{"formula": "Al₃BNP₃", "sg": "Cm, #8", "xc": "PBEsol", "Hill shear modulus [GPa]": 59.95, "Young's modulus (Voigt–Reuss–Hill average) [GPa]": 151.3, "Hill-averaged Poisson ratio": 0.262, "polycrystalline longitudinal sound velocity [km/s]": 8.358, "transverse sound velocity vt of the polycrystalline aggregate [km/s]": 4.745, "ΘD (elastic) [K]": 630.1}